Simulation summary

compound; symmetry; system; functional; remark; result
Zr4Sn2CN; P-3m1; -; WC; -; density of states within about 0.2 eV of the Fermi level 0.407 states/eV per atom
Pb2BiTaO6; P4/mmm; -; DFT (PBEsol); -; density of states within about 0.2 eV of the Fermi level 0.165 states/eV per atom
In2F; P-3m1; -; DFT (PBE); -; "density of states within about 0.2 eV of the Fermi level 0.290 states/eV per atom; mean Fermi velocity 9.889 10⁵ m/s"
famatinite-type Cu3AsSe4; -; +2% biaxial strain in the (001) plane; DFT (r2SCAN); -; "density of states within about 0.2 eV of the Fermi level 0.274 states/eV per atom; energy relative to the unstrained cell 3.698 meV/atom; mean in-plane stress, positive in tension 1.397 GPa"
L21 AuAgZn2; -; -; DFT (r2SCAN); -; "density of states within about 0.2 eV of the Fermi level 0.234 states/eV per atom; mean Fermi velocity 14.71 10⁵ m/s"
Ge4C; C2/m; -; r2SCAN+rVV10; -; density of states within about 0.2 eV of the Fermi level 0.061 states/eV per atom
Sr2NbZrO6; P4/mmm; -; DFT (PBE); -; density of states within about 0.2 eV of the Fermi level 0.210 states/eV per atom
antiperovskite Co3InN; -; -2% uniaxial strain along [111]; RPBE; -; "density of states within about 0.2 eV of the Fermi level 0.562 states/eV per atom; spin polarisation near the Fermi level -45.11 %; largest spin moment on one atom 0.999 μB; energy relative to the unstrained cell 3.455 meV/atom; uniaxial stress, positive in tension -4.671 GPa"
AgSbS2; Pmmm; +2.4% biaxial strain in the (001) plane, other dimensions held; DFT (PBEsol); -; "density of states within about 0.2 eV of the Fermi level 0.549 states/eV per atom; mean Fermi velocity 5.147 10⁵ m/s; energy relative to the unstrained cell 8.358 meV/atom; mean in-plane stress, positive in tension 2.267 GPa"
CdMnSeTe; P3m1; -; DFT (PBEsol); doubtful: the average over energy may be far from the value at the Fermi level itself, and can even change the other way; "density of states within about 0.2 eV of the Fermi level 0.063 states/eV per atom; spin polarisation near the Fermi level -22.84 %"
Ta6BSi2; P-62m; -; rSCAN; -; density of states within about 0.2 eV of the Fermi level 0.937 states/eV per atom
W2VN3; Immm; -; DFT (PBEsol); not the ground state; "density of states within about 0.2 eV of the Fermi level 0.686 states/eV per atom; spin polarisation near the Fermi level 28.63 %; largest spin moment on one atom 1.347 μB"
MnP-type nickel monosilicide; Pnma; +2.25% shear strain between [100] and [010]; DFT (PBE); -; "density of states within about 0.2 eV of the Fermi level 0.287 states/eV per atom; energy relative to the unstrained cell 2.429 meV/atom; shear stress 2.825 GPa"
BaPd2Sb2; P4/mmm; -2% biaxial strain in the (001) plane; DFT (r2SCAN); -; "density of states within about 0.2 eV of the Fermi level 0.498 states/eV per atom; energy relative to the unstrained cell 7.268 meV/atom; mean in-plane stress, positive in tension -2.240 GPa"
Cs2HgPBr6; P4/mmm; -; WC; -; density of states within about 0.2 eV of the Fermi level 0.128 states/eV per atom
PtSn4-type IrSn4; -; +1.5% biaxial strain in the (001) plane; revPBE; -; density of states within about 0.2 eV of the Fermi level 0.378 states/eV per atom
Cs; Im-3m; -; DFT (PBEsol); -; "density of states within about 0.2 eV of the Fermi level 1.266 states/eV per atom; mean Fermi velocity 5.363 10⁵ m/s"
L12 ZrIr3; Pm-3m; -; DFT (PBEsol); -; "density of states within about 0.2 eV of the Fermi level 0.712 states/eV per atom; mean Fermi velocity 4.997 10⁵ m/s"
ScWSiGe; Pmc21; -; WC; -; density of states within about 0.2 eV of the Fermi level 0.637 states/eV per atom
RuRh; Pm-3m; -; DFT (PBE); -; "density of states within about 0.2 eV of the Fermi level 2.235 states/eV per atom; mean Fermi velocity 2.779 10⁵ m/s; spin polarisation near the Fermi level -8.45 %; largest spin moment on one atom 0.186 μB; energy relative to the CuPt type structure 463.6 meV/atom"
hcp iron; P63/mmc; +1.5% biaxial strain in the (0001) plane; DFT (PBE); -; "density of states within about 0.2 eV of the Fermi level 1.282 states/eV per atom; mean Fermi velocity 3.516 10⁵ m/s; energy relative to the unstrained cell 8.252 meV/atom; mean in-plane stress, positive in tension 8.943 GPa"
Sb2TlP3; P-6m2; -; r2SCAN+rVV10; -; density of states within about 0.2 eV of the Fermi level 0.536 states/eV per atom
Mg2MoB6; P6/mmm; -; DFT (PBEsol); doubtful; density of states within about 0.2 eV of the Fermi level 0.256 states/eV per atom
Ga2Al2N3As; P3m1; -; DFT (PBEsol); -; density of states within about 0.2 eV of the Fermi level 0.152 states/eV per atom
L21 CrFe2Si; -; -; DFT (PBEsol); -; "density of states within about 0.2 eV of the Fermi level 1.437 states/eV per atom; mean Fermi velocity 1.058 10⁵ m/s; spin polarisation near the Fermi level 97.66 %; largest spin moment on one atom 1.371 μB; Drude plasma energy (mean over directions) 2.062 eV; resistivity times mean free path, ρλ (mean over directions) 15.05 10⁻¹⁶ Ω m²"
Hf2Hg; I4/mmm; -; AM05; -; "density of states within about 0.2 eV of the Fermi level 0.760 states/eV per atom; mean Fermi velocity 3.844 10⁵ m/s"
ReRh; P4/mmm; -1% uniaxial strain along [110]; DFT-LDA; -; "density of states within about 0.2 eV of the Fermi level 0.947 states/eV per atom; mean Fermi velocity 5.143 10⁵ m/s"
HgPbO3; R32; -; DFT (r2SCAN); doubtful; density of states within about 0.2 eV of the Fermi level 0.092 states/eV per atom
PdCuPtSn; F-43m; -; DFT (PBEsol); -; "density of states within about 0.2 eV of the Fermi level 0.416 states/eV per atom; mean Fermi velocity 8.446 10⁵ m/s"
Cu2Sb3Sn; Amm2; at 1.5 GPa; DFT-LDA; -; density of states within about 0.2 eV of the Fermi level 0.423 states/eV per atom
Ni2HgSi; P4/mmm; -; DFT (PBE); -; "density of states within about 0.2 eV of the Fermi level 0.355 states/eV per atom; mean Fermi velocity 6.040 10⁵ m/s; shear modulus (Hill average) 41.65 GPa; Young's modulus (Hill average) 113.3 GPa; elastic constant C11 209.5 GPa; elastic constant C12 130.4 GPa"
AlW7; P2/m; -; DFT (r2SCAN); -; density of states within about 0.2 eV of the Fermi level 0.447 states/eV per atom